First-principles data

* Mn3Fe2Co2 (space group Fmmm), +0.8% uniaxial strain along [001]: DFT (PBEsol) density of states within about 0.2 eV of the Fermi energy 1.579 states/eV per atom, spin polarization near E$_F$ 9.75 %, max. atomic spin moment m$_s$ 2.255 Bohr magnetons, ΔE vs. the undeformed cell 0.590 meV/atom, longitudinal stress in uniaxial tension (+) or compression (−) 2.425 GPa
* VCo7 (space group P-6m2): WC (remark: doubtful) density of states within about 0.2 eV of the Fermi energy 0.980 states/eV per atom, spin polarization near E$_F$ -49.86 %, max. atomic spin moment m$_s$ 1.556 Bohr magnetons